First-principles data

Calculations on monoclinic CuAg₃Zn₂Si₂S₈ [C2] with LDA (remark: doubtful: it includes the strain energy of another functional's geometry) yield an energy of mixing from Cu2ZnSiS4 and Ag2ZnSiS4 in the I-4 structure of 3.750 meV/atom.
With r2SCAN, we obtain for monoclinic Cu₃AgZn₂Si₂S₈ [C2] an energy of mixing from Cu2ZnSiS4 and Ag2ZnSiS4 in the I-4 structure of 19.13 meV/atom.
With AM05, we obtain for tetragonal CuAgZnSiS₄ [I4̄] (remark: doubtful: it includes the strain energy of another functional's geometry) an energy of mixing from Cu2ZnSiS4 and Ag2ZnSiS4 in the I-4 structure of -0.751 meV/atom.